First-principles data

PBEsol on r2SCAN geometries run on gallium(III) nitride (GaN) [P63mc], Ti_Ga at the (0001) I1 stacking fault, charge state +1 (remark: not checked against measurements) finished: segregation energy (on the site nearest the fault plane, negative if bound, from the side of the polar fault on which the guest's energy is lower) = 0.038 eV, segregation energy (on the lowest site near the fault, negative if bound, from the side of the polar fault on which the guest's energy is lower) = 0.007 eV
RPBE on r2SCAN geometries run on AlIr [Pm-3m], Ta_Al at the (110) APB, shift vector 1/2[1-11], laterally offset from the ideal fault structure (remark: not checked against measurements; the reference site may not be converged) finished: segregation energy (on the site nearest the fault plane, negative if bound) = -1.032 eV
r2SCAN (VASP) run on BP [F-43m], Cd on B's site at the coherent twin boundary on (111), a rotation twin, charge -1 (remark: not checked against measurements; uncertain by about 0.005 eV from the potential step across the fault) finished: segregation energy (on the site nearest the fault plane, negative if bound, from the side of the polar fault on which the guest's energy is lower) = -0.201 eV
RPBE on r2SCAN geometries run on RhAl [Pm-3m], Zr on Rh's site at the antiphase boundary on (110), with a shift of 1/2[1-11], after sliding sideways from the ideal structure (remark: not checked against measurements) finished: segregation energy (on the site nearest the fault plane, negative if bound) = -1.205 eV
r2SCAN meta-GGA run on Si [Fd-3m], interstitial Fe at the intrinsic stacking fault on (111), charge 0 (remark: not checked against measurements) finished: segregation energy (on the lowest site in the fault, negative if bound) = 0.004 eV
PBEsol on r2SCAN geometries run on CdS [P63mc], interstitial Li at the I2 stacking fault on (0001), charge +1 (remark: not checked against measurements) finished: segregation energy (on the lowest site in the fault, negative if bound, from the side of the polar fault on which the guest's energy is lower) = -0.149 eV
PBEsol on r2SCAN geometries run on gold (Au) [Fm-3m], Hf substituting for Au at the unstable stacking fault for 1/6[11-2] slip on (111) (remark: not checked against measurements) finished: segregation energy (on the site nearest the fault plane, negative if bound) = 0.060 eV, segregation energy (on the lowest site near the fault, negative if bound) = -0.010 eV
PBEsol on r2SCAN geometries run on silicon carbide (SiC) [F-43m], In substituting for Si at the (111) coherent twin boundary, rotation-type twin, total supercell charge -1 (remark: not checked against measurements) finished: segregation energy (on the site nearest the fault plane, negative if bound, from the side of the polar fault on which the guest's energy is lower) = -0.024 eV
HSE06 on r2SCAN geometries (VASP) run on InP [F-43m], Si on In's site at the intrinsic stacking fault on (111), charge +1 (remark: not checked against measurements; uncertain by about 0.005 eV from the potential step across the fault) finished: segregation energy (on the site nearest the fault plane, negative if bound, from the side of the polar fault on which the guest's energy is lower) = 0.029 eV, segregation energy (on the lowest site near the fault, negative if bound, from the side of the polar fault on which the guest's energy is lower) = -0.009 eV
r2SCAN meta-GGA run on W [Im-3m], Be on W's site at the coherent twin boundary on (112) (remark: not checked against measurements) finished: segregation energy (on the site nearest the fault plane, negative if bound) = 0.215 eV, segregation energy (on the lowest site near the fault, negative if bound) = -0.348 eV
RPBE on r2SCAN geometries run on Rh [Fm-3m], Mo on Rh's site at the top of the slip by 1/6[11-2] on (111) (remark: not checked against measurements) finished: segregation energy (on the site nearest the fault plane, negative if bound) = 0.066 eV, segregation energy (on the lowest site near the fault, negative if bound) = -0.117 eV
RPBE on r2SCAN geometries run on nickel monoaluminide (NiAl) [Pm-3m], Ga_Al at the (112) APB, fault vector 1/2[11-1] (remark: not checked against measurements) finished: segregation energy (on the site nearest the fault plane, negative if bound) = -0.138 eV
r2SCAN meta-GGA run on Cu [Fm-3m], Ti on Cu's site at the extrinsic stacking fault on (111) (remark: not checked against measurements) finished: segregation energy (on the site nearest the fault plane, negative if bound) = -0.033 eV
RPBE on rescaled rev-vdW-DF2 geometries run on substitutional Al on one Sc site 2.6 Å below the Sc-terminated ScSi(010) surface, axes c < a < b (remark: the same calculation in rev-vdW-DF2 missed its lab check on pure metals; reference state: run without spin, though it may be magnetic) finished: segregation energy (from the like site 4.8 Å deep, negative if this site is favored) = 0.02 eV
rev-vdW-DF2 run on Si-terminated MnP-type RhSi(011) with P substituted for one Rh atom 0.5 Å below the surface, b < a < c setting, P relaxes off-site (remark: this method missed its lab check on pure metals; reference state: a whole plane shifted sideways, so it may depend on the slab's size) finished: segregation energy (from the like site 3.3 Å deep, negative if this site is favored) = -1.19 eV
PBEsol on rescaled r2SCAN geometries (VASP) run on gallium(III) arsenide (GaAs) [F-43m], Al substituting for Ga at the (111) coherent twin boundary, rotation-type twin, total supercell charge 0 (remark: not checked against measurements) finished: segregation energy (on the site nearest the fault plane, negative if bound) = -0.002 eV, segregation energy (on the lowest site near the fault, negative if bound) = -0.010 eV